Simulation summary

GaAlAsSb (space group P3m1), -1% biaxial strain in the (0001) plane
functional: DFT (PBE)
remark: without LO-TO splitting
highest optical phonon frequency at Γ: 348 cm-1